GaAs (F-43m) with Be on 3.7% of the Ga sites (8.1×10²⁰ cm⁻³), periodic array of neutral dopants, at the undoped r2SCAN lattice, no spin-orbit coupling | LAK on r2SCAN geometries (remark: not checked against measurements) | Fermi level position below the valence band maximum of the undoped host at the same hole concentration with a jellium background 0.246 eV
SiGe (F-43m) with Tl on 1.56% of the Ge sites (3.7×10²⁰ cm⁻³), ordered alloy, periodic array of neutral dopants, at the undoped r2SCAN lattice, no spin-orbit coupling | DFT (r2SCAN) (remark: not checked against measurements) | energy difference between the valence band edge and the Fermi level (Ev − EF) 0.183 eV | energy difference between the conduction band edge and the Fermi level (Ec − EF) 0.851 eV
crystalline Si₃Ge (P-4m2) with 7.5×10²⁰ cm⁻³ of B impurities at 2.08% Si-site occupancy, ordered alloy, periodic array of neutral dopants, site beside 4 Si, at the undoped r2SCAN lattice, site symmetry -42m, no spin-orbit coupling | LAK on r2SCAN geometries (remark: not checked against measurements; another form is close in energy, and other methods may prefer it) | energy difference between the valence band edge and the Fermi level (Ev − EF) 0.277 eV | energy difference between the conduction band edge and the Fermi level (Ec − EF) 1.156 eV
3C-SiC (F-43m) with B on 3.12% of the C sites (1.5×10²¹ cm⁻³), periodic array of neutral dopants, at the undoped r2SCAN lattice, no spin-orbit coupling | DFT (r2SCAN) (remark: not checked against measurements) | energy difference between the valence band edge and the Fermi level (Ev − EF) 0.127 eV | energy difference between the conduction band edge and the Fermi level (Ec − EF) 1.628 eV
diamond-structure Si (Fd-3m) in which In replaces 0.463% of the atoms (N_In = 2.3×10²⁰ cm⁻³), neutral dopants in a periodic supercell, undoped r2SCAN lattice parameters, without SOC | LAK on r2SCAN geometries (remark: not checked against measurements) | Fermi level position below the valence band maximum of the undoped host at the same hole concentration with a jellium background 0.117 eV
InP (F-43m) with C on 3.12% of the P sites (6.1×10²⁰ cm⁻³), periodic array of neutral dopants, at the undoped r2SCAN+rVV10 lattice, no spin-orbit coupling | LAK on r2SCAN geometries (remark: not checked against measurements) | energy of the VBM above the Fermi level for the undoped host at the same hole concentration, assuming rigid bands 0.166 eV | DOS at the Fermi level in the rigid-band approximation (undoped host, same hole density) 5.7e+21 per eV per cm³
F-43m GaAs containing 3.4×10²⁰ cm⁻³ of Be_Ga defects (1.56% of Ga sites), neutral dopants in a periodic supercell, undoped r2SCAN lattice parameters, without SOC | TASK on r2SCAN geometries (remark: not checked against measurements) | energy of the VBM above the Fermi level for the undoped host at the same hole concentration, assuming rigid bands 0.151 eV | DOS at the Fermi level in the rigid-band approximation (undoped host, same hole density) 3.5e+21 per eV per cm³
Ge (Fd-3m) with B on 1.85% of the Ge sites (8.1×10²⁰ cm⁻³), periodic array of neutral dopants, at the undoped r2SCAN lattice, no spin-orbit coupling, conduction band edge taken at L | DFT (r2SCAN) (remark: not checked against measurements) | energy of the VBM above the Fermi level for the undoped host at the same hole concentration, assuming rigid bands 0.364 eV | DOS at the Fermi level in the rigid-band approximation (undoped host, same hole density) 3.7e+21 per eV per cm³